Calculated properties

| Compound | Symmetry | Case | Functional | Remark | Surface energy [J/m²] |
|---|---|---|---|---|---|
| tetragonal HfO₂ | - | (100) facet, 7.1-Å-thick slab | PBE+rVV10L | doubtful: it includes the strain energy of another functional's geometry | 1.28 |
| gadolinium ruthenium palladium silicide (GdRuPdSi₂) | I4̄m2 | (100) facet, 6.1-Å-thick slab | PBE | - | 1.75 |
| Fe₃PtNi₂ intermetallic | C2/m | (100) facet, 7.7-Å-thick slab | EAM (force field) | - | 2.14 |
| Ti₂PtZn intermetallic | P4mm | (110) facet, 9.1-Å-thick slab | PBE | - | 1.48 |